DFT results

[DFT-PBEsol] PdAg4Zn4 (space group I4/mmm): bulk elastic modulus = 122 GPa